compound & symmetry & theory & spectral width of the hyperbolic regime [eV] & mean ε2 over 800–2500 nm (interband only, no Drude term) \\
\hline
Mg$_{2}$Zr$_{2}$Ir$_{3}$ & #166 & r2SCAN & 0.00 & 37 \\
TiZn16 & Cmcm & r2SCAN & 0.00 & 64 \\
SrMg$_{2}$Pt & #63 & r2SCAN & 0.00 & 32 \\
Sc$_{2}$MgAg$_{6}$ & #12 & r2SCAN & 0.00 & 27 \\
Ac$_{2}$Ag$_{2}$In & #65 & r2SCAN & 0.00 & 41 \\
Y5Mg4Ga & P4/mmm & r2SCAN & 0.00 & 28 \\
TaO$_{2}$ & #141 & r2SCAN & 1.47 & 0.86 \\
Mg4TiNb3N8 & R-3m & r2SCAN & 0.56 & 0.93 \\
Ca$_{4}$Al$_{3}$Ge & #25 & r2SCAN & 0.09 & 17 \\
Ga$_{5}$Al$_{2}$ & #15 & r2SCAN & 0.00 & 71 \\
YMg$_{5}$Pt$_{2}$ & #71 & r2SCAN & 0.00 & 40 \\
Mg$_{3}$InGa$_{12}$ & #123 & r2SCAN & 0.00 & 112 \\
YbPdGa & #62 & r2SCAN & 0.00 & 49 \\
Ag3In5 & P63/mcm & r2SCAN & 0.00 & 82 \\
SmNiGa & Pnma & r2SCAN & 0.00 & 43 \\
Hf$_{5}$Zn & #123 & r2SCAN & 0.00 & 35 \\
SrCu5In & I-4m2 & r2SCAN & 0.00 & 45 \\
Ti$_{3}$NSe & #63 & r2SCAN & 0.00 & 40 \\
In2Ga7 & P-31m & r2SCAN & 0.00 & 32 \\
Cu3SnSeS3 & Cm & r2SCAN & 0.00 & 4.8 \\
Sr2NiRhIn4 & Amm2 & r2SCAN & 0.00 & 32 \\
CaPt2Zn5 & Immm & r2SCAN & 0.00 & 44 \\
Y2PtSn & P21/m & r2SCAN & 0.02 & 28 \\
ScMg$_{3}$Zn$_{8}$ & #160 & r2SCAN & 0.00 & 70 \\
Hf$_{2}$Au$_{2}$In & #136 & r2SCAN & 0.00 & 37 \\
AgIn$_{2}$Sn & #123 & r2SCAN & 0.00 & 69 \\
Zn$_{3}$Al & #47 & r2SCAN & 0.00 & 32 \\
TiVMo14 & Cmmm & r2SCAN & 0.00 & 36 \\
ScCoC2 & P4/nmm & r2SCAN & 0.00 & 34 \\
La$_{3}$Zn$_{3}$Ga$_{8}$ & #12 & r2SCAN & 0.00 & 47 \\
Ca$_{3}$Ag$_{8}$Zn & #160 & r2SCAN & 0.00 & 37 \\
Y$_{6}$As$_{3}$P$_{2}$S & #12 & r2SCAN & 0.00 & 0.52 \\